Calculated properties

1. HfO₂(1̄11) (monoclinic, hydroxylated, 2.3 terminal OH + 2.3 bridging OH + 2.3 H₂O per nm²), surface Hf atom (bonded to 6 O, and to O of the adsorbate; 1.9 Å below the adsorbate-free surface's top heavy atom) beside intact adsorbed HCOOH, θ = 0.76 nm⁻²: PBEsol ΔSCF on r2SCAN+rVV10 geometries (remark: its lab check passed, but had no case like this; at best metastable, as a reacted form is lower; less sure for a transition metal in a compound) XPS chemical shift of Hf 4f7/2 from the substrate component 0.31 eV